First-principles data

| compound | system | functional | remark | result |
|---|---|---|---|---|
| gaseous WO | name: tungsten monoxide | ωB97M-V//ωB97X-D3(BJ) | a ground state's spin is unsure | W(6s) character of the hole left by vertical ionisation 86 %; W(5d) character of the hole left by vertical ionisation 8 %; fraction of the vertically ionized orbital outside the occupied free-atom shells 5 %; RMS radius of the vertically ionized orbital 1.8 angstrom |
| gaseous W(NH3) | name: amminetungsten | ωB97M-V//ωB97X-D3(BJ) | - | W(6s) character of the hole left by vertical ionisation 86 %; W(5d) character of the hole left by vertical ionisation 6 %; RMS radius of the vertically ionized orbital 2.1 angstrom |